With rev-vdW-DF2, we obtain for CNHC adsorbed on Ni(111) a net Bader charge on the adsorbate of -0.71 e, a work function change on adsorption (one adsorbate per 0.85 nm²) of -0.60 eV and a highest harmonic wavenumber of the adsorbate of 3341 cm-1.
Calculations on the aqueous-phase reaction SiH(GeH3)2-SiH3 + HF2⁻ (Si–Si cleavage, SiGe cluster model) (3 extra explicit H2O, [etchant] = 1 M, direct, adduct-free alternative to the lowest pathway found) with ωB97M-V/C-PCM//B3LYP-D4 (remark: this method missed its lab check) yield a Gibbs energy barrier at 25 °C (largest rise from the reactants or any minimum reached first) of 125.5 kJ/mol.